Calculated properties

Crystal	System	Functional	Remark	Energy of substitutional H relative to the lowest-energy H configuration there [eV]	Energy of the H interstitial relative to the lowest-energy H configuration there [eV]
H diffusion along the Σ13 (320)[001] symmetric tilt grain boundary in fcc Cu	-	r2SCAN meta-GGA	this method missed its lab check	0.27	0.00
interfacial diffusion of H at the Mo(110)/TaN(0001) coincidence interface with Ta-terminated WC-type TaN	near-coincidence 15:14 cell, rotated through 0.4°, TaN layer under 1.4% and -0.7% in-plane strain	r2SCAN meta-GGA	this method missed its lab check; an idealized interface	2.54	0.00
diffusion of H along a Σ9 (114)[1-10] symmetrical tilt grain boundary in body-centred cubic W	-	RPBE	the same calculation in r2SCAN missed its lab check	1.85	0.00
grain boundary diffusion of H along the Σ5 (210)[001] symmetric tilt grain boundary in fcc Al	-	r2SCAN meta-GGA	this method missed its lab check	0.23	0.00